Computed values

According to DFT (PBEsol), the band of the O-H stretch of weakly hydrogen-bonded OH bonded to Hf and Si (one mode per cell) at the reacting site before the step (O)2HfCl2* + H2O → (O)2HfCl(OH)* + HCl (earlier: HfCl4 binds at O-H and loses Cl as HCl, then the grafted group loses Cl as HCl to another O-H) on amorphous SiO$_2$ surface carrying 4.1 × 10¹⁴ OH/cm² (1.5 nm² cell) (remark: not checked against measurements; one small patch, and a learned potential made the glass) has an infrared intensity (per cell, field normal to the surface) of 42 km/mol.
At the DFT (PBEsol) level, the band of the C-H stretch of CH bonded to two C and Ru (the higher in wavenumber of 2 such; 2 modes per cell) at the reacting site after the step Ru(chd)(CO)3 → Ru(chd)(CO)2* + CO (chd = 1,3-cyclohexadiene) on β-Si$_3$N$_4$(0001) (NH$_2$: 6.0 nm⁻², NH: 6.0 nm⁻²) (1.5 nm² cell) (remark: not checked against measurements; the product may have lower forms) shows an infrared intensity (per cell, field normal to the surface) of 13 km/mol.